Simulation summary

r2SCAN+rVV10 run on SiC:H glass (25 at.% Si, 52 at.% C and 23 at.% H, ρ = 2.574 g/cm³) (remark: a learned potential made the glass) finished: pressure = 6.8 GPa
r2SCAN+rVV10 run on amorphous silicon-carbon (73 at.% Si and 27 at.% C, 2.321 g/cm3) (remark: a learned potential made the glass) finished: pressure = -5.1 GPa
r2SCAN+rVV10 run on amorphous silicon-nitrogen (65 at.% Si and 35 at.% N, 2.564 g/cm3) (remark: a learned potential made the glass) finished: pressure = -2.4 GPa
r2SCAN+rVV10 run on amorphous C59H32Si9 at 2.151 g/cm³ (remark: a learned potential made the glass) finished: pressure = 6.3 GPa